DFT results

| crystal | case | method | remark | atoms-in-molecules (AIM) charge of the reacting Cu atom at the transition state [e] | atoms-in-molecules (AIM) charge of the reacting Ru atom at the transition state [e] | atoms-in-molecules (AIM) charge of the reacting O atom at the transition state [e] |
|---|---|---|---|---|---|---|
| bare Cu(111) | reaction RuO4 → RuO3* + O* at a full inhibitor layer of pyrrole (bound by pyrrole → C4H4N* + ½ H2; 4.0 per nm²), 1.48 nm² cell | r2SCAN+rVV10 | the inhibitors move aside, over an unknown barrier | 0.19 | 1.54 | -1.04 |